Calculated properties

## first transition structure for H3O⁺-assisted scission of the Sc-O bond of Sc(OH)2(H2O)-OSc(OH)2(H2O), a molecular model of Sc2O3, by HF in water, 3 further explicit waters, etchant at 1 mol/L, its parts already together, a path on which the metal first binds the new group; at this point: Sc-F forms
ωB97M-V/SMD//B3LYP-D4 results
Sc-F Wiberg bond order (forming bond): 0.07